{"formula": "N adsorbed on free-standing single-layer 2H-MoS2", "xc": "dielectric-dependent range-separated hybrid r²SCAN", "most stable charge with Fermi level in mid gap [e]": 0.00, "highest stable charge [e]": 1, "lowest stable charge [e]": -1}
{"formula": "free-standing 2H-WSe2 monolayer with Ru at the Se site", "xc": "r²SCAN+rVV10", "most stable charge with Fermi level in mid gap [e]": 0.00}
{"formula": "S on W's site in free-standing monolayer 2H-WS2", "xc": "rev-vdW-DF2", "most stable charge with Fermi level in mid gap [e]": 0.00}